Calculated properties

* gas-phase dissociative ionization e⁻ + SiH2MeCl → SiH2Cl⁺ + CH3 + 2 e⁻: B2GP-PLYP-D3(BJ)//ωB97X-D3(BJ) (remark: not checked against measurements) thermochemical threshold Eth(0 K) 11.62 eV
* ZrO2 (polar orthorhombic Pca2₁) doped with Bi on 12.5% of the cation sublattice and charge-balanced by vacancies on 3.12% of O sites, 0 GPa, one Zr28Bi4O62 quasirandom supercell, lowest of the unconstrained ferroelectric switching paths found, 32 formula units: HSE06 on r²SCAN+rVV10 geometries (remark: not checked against measurements) polarisation switching barrier 77.0 meV per formula unit